DFT results

compound; symmetry; case; functional; result
HgAs2O6; P-31m; at T = 600 K; r²SCAN; "lattice thermal conductivity κ_L of an individual 100 nm crystallite along the a axis 5.1 W/(m·K); grain-interior phonon thermal conductivity parallel to b at 100 nm grain size 5.1 W/(m·K); κ_L along c in a single 100 nm grain 1.6 W/(m·K)"
Cr2(PO4)I; P21/c; -; r²SCAN+U; "O a-axis RMS displacement at 298 K 0.098 angstrom; √⟨u_b²⟩ of O at 298 K 0.095 angstrom; u_rms,∥c(O, 298 K) 0.077 angstrom; I a-axis RMS displacement at 298 K 0.108 angstrom; √⟨u_b²⟩ of I at 298 K 0.129 angstrom; u_rms,∥c(I, 298 K) 0.106 angstrom"